First-principles data

Formula & Case & Functional & Remark & Result \\
\hline
SiCl2 on the (111) surface of molybdenum & - & rev-vdW-DF2 & some starts fell apart, so it may be short-lived & change in zero-point energy upon adsorption 0.03 eV; q_ads (Bader) -0.70 e; work function shift on adsorption at 1 adsorbate per 1.2 nm² 0.24 eV; highest adsorbate normal-mode frequency (harmonic approximation) 336 1/cm \\
Cl atom loss from gaseous NHCl2 to form NHCl & - & B2GP-PLYP-D3(BJ)//ωB97X-D3(BJ) & not checked against measurements & BDE(0 K) 1.90 eV \\
a-InGaZnO (In:Ga:Zn = 4:1:1) & O atom (bonded to 3 In; 2.68 Å from the defect) at an O vacancy (charge 0; the missing O was bonded to 3 In; nearest metals In at 1.5 Å, In at 1.9 Å, In at 2.9 Å, In at 3.5 Å and In at 3.7 Å) & r2SCAN meta-GGA & such values missed their lab check; a learned potential made the glass; the structure isn't a minimum in HSE06 & nuclear quadrupole coupling constant C_Q of ¹⁷O 4.57 MHz; EFG tensor asymmetry 0.36 \\
a-Si:H with 10 at.% H (H12Si108 model) & one HCl molecule, at one cell's bottleneck, in a ring of 11 Si atoms, centred 1.25 Å from the nearest atom of the undisturbed glass, closest contact H to H 1.99 Å & r2SCAN+rVV10 & a learned potential made the glass; for the intact gas, which may also react with the glass & jump length across the barrier 6.2 angstrom; maximum net host-atom displacement Δr_max for the jump 0.9 angstrom; activation energy for that single hop out of the shallower well (coarser computational settings) 1.10 eV; E_TS − E(deeper site) for that single hop at coarser settings 2.49 eV \\